First-principles data

A neutral Hf antisite on the Ba site (HfBa) in barium lanthanum hafnium oxide (Ba2LaHfO6) (space group No. 12) (supercell of 30 atoms) was studied in HSE06, where its density of states within about 0.4 eV of the Fermi energy equals 0.493 states/eV per atom.
Within SOGGA11, the La-Co-Al compound La2CoAl8 (space group No. 123) is found to have a density of states within about 0.4 eV of the Fermi energy of 0.362 states/eV per atom.
Pt substituting for Co (next to 4 Mn and 8 Ni) in MnFeCo2Ni4 (space group P4/mmm) (1 in 8) was studied in PBEsol, where its density of states within about 0.4 eV of the Fermi energy equals 1.037 states/eV per atom, its spin polarization around the Fermi energy equals -10.67 %, its total spin moment per cell equals 42.8 Bohr magnetons and its largest on-site spin moment equals 2.932 Bohr magnetons.
A S-on-N substitution (SN) in scandium nitride (Sc3N2) (space group No. 166) (1/14 substitution) was studied in PBEsol, where its density of states within about 0.4 eV of the Fermi energy equals 0.589 states/eV per atom.
Within HSE06, a K-on-Sr substitution (KSr) in Sr-Pt-Ga-Al compound Sr2Pt4GaAl3 (space group No. 21) (1/6 substitution) is found to have a density of states within about 0.4 eV of the Fermi energy of 0.346 states/eV per atom.
CoNi3Al4 (space group Pmmm) was studied in r2SCAN, where its density of states within about 0.4 eV of the Fermi energy equals 0.483 states/eV per atom.
A Ru-on-Ir substitution (RuIr) in Ir-Ga-Al compound IrGaAl4 (space group No. 70) (1/4 substitution) was studied in optB86b-vdW, where its density of states within about 0.4 eV of the Fermi energy equals 0.343 states/eV per atom.
Within PBEsol, a Nb-on-Mo substitution (NbMo) (site 1 of 3) in hafnium molybdenum nitride (HfMoN2) (space group No. 149) (1/9 substitution) is found to have a density of states within about 0.4 eV of the Fermi energy of 0.307 states/eV per atom.
Within PBEsol, a neutral N interstitial defect (N_i) in hexagonal VB2 (supercell of 24 atoms) is found to have a density of states within about 0.4 eV of the Fermi energy of 0.393 states/eV per atom.
Within LDA, Bi2Te3-type In2Te3 is found to have a density of states within about 0.4 eV of the Fermi energy of 0.394 states/eV per atom.
Within PBEsol, a neutral Pd vacancy (next to 6 Au, 3 In and 3 Pd) in Pd4Au3In2 (space group C2/m) (36-atom cell) is found to have a density of states within about 0.4 eV of the Fermi energy of 0.353 states/eV per atom.
Within PBEsol, a neutral Bi-on-Co antisite in BiCoO3 (space group Pnma) (40-atom cell) is found to have a density of states within about 0.4 eV of the Fermi energy of 0.454 states/eV per atom, a spin polarization around the Fermi energy of 1.48 %, a total spin moment per cell of 0.699 Bohr magnetons and a largest on-site spin moment of 0.141 Bohr magnetons.
hafnium zirconium nitride (Hf3ZrN4) (space group No. 194) was studied in OFR2, where its density of states within about 0.4 eV of the Fermi energy equals 0.252 states/eV per atom.
Within PBEsol, ZrAuZn4 (space group P6/mmm) is found to have a density of states within about 0.4 eV of the Fermi energy of 0.394 states/eV per atom.
the Ba-Sn-Bi compound Ba4Sn2Bi5 (space group No. 10) was studied in r2SCAN, where its density of states within about 0.4 eV of the Fermi energy equals 0.452 states/eV per atom.
the Zr-Au-Ga compound Zr4AuGa (space group No. 124) was studied in LDA, where its density of states within about 0.4 eV of the Fermi energy equals 1.235 states/eV per atom.
Within r2SCAN, In3NAsSb (space group No. 44) is found to have a density of states within about 0.4 eV of the Fermi energy of 0.172 states/eV per atom.
Within HSE06, a Sb-on-P substitution (SbP) in HfZrAsP (space group No. 186) (1/8 substitution) is found to have a density of states within about 0.4 eV of the Fermi energy of 0.232 states/eV per atom.
Within HSE06, P substituting for Ge (site 3 of 7) in Ge7C (space group Pm) (1 in 28) is found to have a density of states within about 0.4 eV of the Fermi energy of 0.093 states/eV per atom.
Within MS-PBEl, Ni8SnAs2 (space group P-1) is found to have a density of states within about 0.4 eV of the Fermi energy of 0.720 states/eV per atom.
The (010) face of strontium platinum arsenide (SrPt2As2) (space group No. 14) (8.9 Å slab) was studied in PBEsol (remark: doubtful: the cells may differ in a second way, such as a distortion that only some of them made, so their differences needn't come from the stated change), where its density of states within about 0.4 eV of the Fermi energy equals 0.466 states/eV per atom.
Within optB88-vdW, a neutral missing W atom (VW) in W-Al compound WAl3 (space group No. 25) (supercell of 32 atoms) is found to have a density of states within about 0.4 eV of the Fermi energy of 0.297 states/eV per atom.
A Cu-on-Rh substitution (CuRh) in Ir-Rh compound Ir3Rh2 (space group No. 139) (1/10 substitution) was studied in r2SCAN, where its density of states within about 0.4 eV of the Fermi energy equals 1.057 states/eV per atom.
Within HSE06, the Fe-Co-Pd-Ni compound Fe6Co4PdNi (space group No. 99) (remark: doubtful: the cell isn't fully relaxed) is found to have a density of states within about 0.4 eV of the Fermi energy of 0.282 states/eV per atom, a spin polarization around the Fermi energy of -17.67 % and a largest on-site spin moment of 3.527 Bohr magnetons.